Simulation summary

- ordered HfVS2Te1.5Se0.5, isolated sheet: DFT (r2SCAN) (remark: doubtful) electron work function 5.41 eV
- MnReAu2Ga4 (space group C2/m, monoclinic): DFT (PBEsol) average nearest-neighbor distance around Mn (CN = 12) 2.731 Å, average nearest-neighbor distance around Re (CN = 12) 2.730 Å
- RhPS (space group P2_13, cubic): DFT (r2SCAN) cell volume per atom 15.1 Å³/atom
- MgLaSn (space group I4/mmm, tetragonal), (100)-oriented surface, film thickness 9.1 Å: hybrid DFT (HSE06) D(E) averaged from about 0.2 eV below to about 0.2 eV above EF 0.520 states/eV per atom
- BaLa3 (space group P4/mmm, tetragonal): HISS D(E) averaged from about 0.2 eV below to about 0.2 eV above EF 1.342 states/eV per atom, ⟨vF⟩ 3.242 10⁵ m/s
- FeCo4Ge (space group C2/m, monoclinic), (110)-oriented surface, film thickness 12.6 Å: HISS D(E) averaged from about 0.2 eV below to about 0.2 eV above EF 0.181 states/eV per atom, spin polarization near EF 9.29 %, maximum atom-resolved spin moment 3.266 μ_B
- iron monosilicide (space group Pm-3m, cubic), substitutional silver impurity at the iron site, doped with 12.5% silver: r²SCAN+SOC (remark: doubtful) D(E) averaged from about 0.4 eV below to about 0.4 eV above EF 0.481 states/eV per atom
- potassium hexabromoiridate(IV) (space group C2/m, monoclinic): DFT (PBEsol) E_form -1.08 eV atom⁻¹
- In3Ga2AlN6 (space group P2, monoclinic), substitutional carbon impurity at the nitrogen site (next to 2 Ga and 2 In), sublattice concentration 1/12: DFT (PBEsol) (remark: doubtful: it relaxed to a cell whose proportions differ from the given one's by over 8%) total spin moment per cell 0.407 μ_B, maximum atom-resolved spin moment 0.139 μ_B
- ordered Al1.5Ga0.5Se2Te0.5S0.5 (space group Pm, monoclinic): DFT (PBEsol) electron effective mass m* 0.38 m_0
- VHf2TaC4 (space group R-3m, rhombohedral): DFT (PBEsol) cell volume per atom 11.0 Å³/atom
- CsKTe (space group P4/nmm): PET-OMat-S (machine-learned potential) cell volume per atom 49.0 Å³/atom
- MgSn5Te6 (space group C2/m, monoclinic): DFT (PBEsol) Hill-averaged shear modulus GH 26.91 GPa, Young's modulus (Voigt–Reuss–Hill average) 67.80 GPa, Poisson's ratio νH in the Hill approximation 0.260, aggregate compressional wave velocity VP 3.624 km s⁻¹, transverse sound velocity vt of the polycrystalline aggregate 2.065 km s⁻¹, θD^el 219.1 K
- Ta5Mo4Pt (space group P4/mmm, tetragonal): DFT (r2SCAN) D(E) averaged from about 0.2 eV below to about 0.2 eV above EF 0.662 states/eV per atom
- Sr3Au2Sn (space group P4/mmm), (101) surface, 10.8 Å film: hybrid DFT (HSE06) (remark: doubtful: it includes the strain energy of another functional's geometry) E_surf 0.70 J m⁻²
- Rb4CuAu3O8 (space group Cm, monoclinic): DFT (r2SCAN) (remark: doubtful) hole effective mass (harmonic mean over directions) 2.242 m_0
- LaRuAsO (space group P4/nmm), (100) surface, 8.2 Å film: DFT (r2SCAN) D(E) averaged from about 0.2 eV below to about 0.2 eV above EF 0.374 states/eV per atom
- In6PAs2Sb3 (space group Cm, monoclinic), neutral missing indium atom (site 4 of 6), 24-atom supercell, referenced to the pure elements: r²SCAN+D3(BJ) (remark: doubtful) formation energy 3.38 eV
- La2Pt4AgGa3 (space group P-4m2): DFT (r2SCAN) D(E) averaged from about 0.4 eV below to about 0.4 eV above EF 0.485 states/eV per atom
- CaCo2As2 (space group P4/nmm, tetragonal), (100)-oriented surface, film thickness 4.0 Å: DFT (r2SCAN) (remark: doubtful: it includes the strain energy of another functional's geometry) E_surf 0.80 J m⁻²
- Ti4WGe3 (space group C2/c, monoclinic), neutral missing germanium atom (next to 2 Ge and 8 Ti), 32-atom supercell, referenced to the pure elements: hybrid DFT (HSE06) (remark: doubtful: it includes the strain energy of another functional's geometry) formation energy 3.27 eV
- Sn3PbSi2 (space group I-4m2, tetragonal): DFT (r2SCAN) calculated bandgap 0.00 eV
- Nb4W3Mo2 (space group P-3m1, trigonal): DFT (PBEsol) (remark: without LO-TO splitting) highest optical phonon frequency at Γ 250 cm-1
- BaIrGa2 (space group R-3m, rhombohedral), (11-20)-oriented surface, film thickness 4.3 Å: vdW-DF3-opt1 (remark: doubtful: it includes the strain energy of another functional's geometry) E_surf 0.90 J m⁻²
- ordered Hf0.75Zr0.25S0.5Se1.5, neutral missing hafnium atom (site 1 of 3) in a sheet, 36-atom supercell, referenced to the pure elements: DFT (PBEsol) (remark: doubtful: the cell, or its vacuum, may be too small for this result) formation energy 7.17 eV
- Co3Pt3Ni2 (space group Immm, orthorhombic), (100)-oriented surface, film thickness 3.6 Å: DFT (PBEsol) electron work function 5.21 eV
- MgAl2Se4 (space group P-42m, tetragonal), neutral missing magnesium atom, 28-atom simulation cell: B1WC (remark: doubtful) calculated largest energy gap near the Fermi level 1.410 eV
- Mg2GePbP4 (space group I-4, tetragonal): DFT (r2SCAN) compression modulus 63 GPa
- YMnVSi2 (space group I-4m2, tetragonal), (100)-oriented surface, film thickness 7.6 Å: DFT (r2SCAN) (remark: doubtful) calculated bandgap 0.00 eV
- ordered In1.5Ga0.5S2Te (space group Cm, monoclinic), neutral missing indium atom (site 3 of 3), 30-atom simulation cell: hybrid DFT (HSE06) (remark: doubtful: a missing or small moment may come from starting with too little spin, or none) D(E) averaged from about 0.4 eV below to about 0.4 eV above EF 0.110 states/eV per atom
- Zr2AuB2 (space group Cmmm, orthorhombic): DFT (r2SCAN) E_form -0.82 eV atom⁻¹
- Li4Sr3Ge2N6 (space group C2/m, monoclinic), substitutional carbon impurity at the nitrogen site (5-fold site), sublattice concentration 1/18: r²SCAN+D3(BJ)-ATM energy of substitution 3.05 eV